(110)-oriented silicon in which every top surface atom carries one H atom, etch step (*Si)(*SiH)2Si• + COF2(g) → (*Si)(*SiH)2SiF + COF(g) (the dangling bond taking F from COF2), supercell cross-section 1.25 nm² | transition-state theory on HSE06-D3(BJ)//r²SCAN+rVV10 with a ωB97M-V cluster correction (remark: r2SCAN+rVV10 missed its lab check on barriers; semilocal DFT tends to lower or remove radicals' barriers) | log10 of the elementary-step rate per free surface site in s⁻¹ from the gas at p = 1 Torr and T = 25 °C -20.0 | log10 of the elementary-step rate per free surface site in s⁻¹ from the gas at p = 1 Torr and T = 250 °C -10.2 | log10 of the elementary-step rate per free surface site in s⁻¹ from the gas at p = 1 Torr and T = 600 °C -4.8 | log10 of the rate constant in s⁻¹ for reaction from the adsorbed state at 25 °C -11.8 | log10 of the rate constant in s⁻¹ for reaction from the adsorbed state at 250 °C -1.3
bare NiAl(110), ordered monolayer of the carboxylic acid C13H26O2 (R-COOH → RCOO* + ½ H2, R = dodecyl), 4.33 molecules per nm², 1 per cell | rev-vdW-DF2 (remark: not checked against measurements) | per-molecule reaction energy ΔE_r (from the uncoated surface and gaseous reactant, ΔE_r < 0 favorable) -2.48 eV | reaction energy per unit area relative to the uncoated surface and gas-phase molecules (negative = favorable) -10.7 eV/nm² | work function of the bare surface 4.95 eV
uncovered (111) face of copper, surface Cu atom (bonded to 9 Cu, and to As of the adsorbate; 0.1 Å above the adsorbate-free surface's top heavy atom) beside intact adsorbed As(NMe2)3, at a coverage of 1.14/nm² | RPBE ΔSCF on r²SCAN+rVV10 geometries (remark: its lab check passed, but had no case like this) | Cu 2p3/2 BE (vs. E_F, one-point calibration to experiment) 933.07 eV | Cu 2p3/2 chemical shift referenced to the substrate's own Cu 2p3/2 line 0.26 eV
water attack on the Si-O bond of Si(OH)F2-OH, assisted by H3PO4, in aqueous solution, 3 extra explicit H2O, [etchant] = 1 M, associative pathway | LC-ωPBE-D3(BJ)/SMD//B3LYP-D4 (remark: this method missed its lab check; a structure keeps a stray imaginary mode) | free energy of the pre-reaction complex with respect to the isolated reactants at 25 °C 11.0 kJ mol⁻¹ | relative free energy at 25 °C of the adduct formed as the second intermediate, with the sum of the isolated reactants set to zero 34.8 kJ mol⁻¹